Ga2Sc2BN5 [Imm2] by DFT-r2SCAN (remark: without LO-TO splitting) → top optical phonon 882 cm-1
Ta3NbAs4S4 [Pm] by DFT (LDA) → density of states within about 0.4 eV of the Fermi level 0.625 states/eV per atom